Mo2N(001) deposited on TiN(100) was studied in r2SCAN+rVV10, where its work of separation equals 3.84 J m-2, its minimum interfacial distance equals 2.09 Å and its work function difference (Mo2N minus TiN) equals 0.950 eV.
Within r2SCAN+rVV10, Cu6Sn5(100) deposited on SrCl2(110) (remark: this method failed a lab check: work of separation) is found to have a work of separation of 0.438 J m-2.
Pt(111) deposited on MgCu2(111), fit 4 was studied in r2SCAN+rVV10, where its work of separation equals 3.98 J m-2, its minimum interfacial distance equals 2.45 Å and its work function difference (Pt minus MgCu2) equals 1.86 eV.
V3B4(001) deposited on Cu(111), fit 2 was studied in r2SCAN+rVV10, where its work of separation equals 3.65 J m-2, its minimum interfacial distance equals 2.37 Å and its work function difference (V3B4 minus Cu) equals -0.969 eV.
Within r2SCAN+rVV10, P-3m1 CaZn2As2(10-11) on Cmme Pb2OClF(010) is found to have a work of separation of 0.369 J m-2, a minimum interfacial distance of 2.50 Å and a potential step due to the interface dipole of 0.0637 eV.
RbCl(110) deposited on TlI(001) was studied in r2SCAN+rVV10, where its work of separation equals 0.403 J m-2, its minimum interfacial distance equals 3.06 Å and its potential step due to the interface dipole equals -0.741 eV.
Within r2SCAN+rVV10, bilayer NbSeS (remark: this method failed a lab check: work of separation) is found to have a work of separation of 0.392 J m-2.
Within r2SCAN+rVV10, P-6m2 InSe(0001) on I4/mmm La2O2Te(101) is found to have a work of separation of 0.356 J m-2, a minimum interfacial distance of 3.30 Å and a potential step due to the interface dipole of 1.25 eV.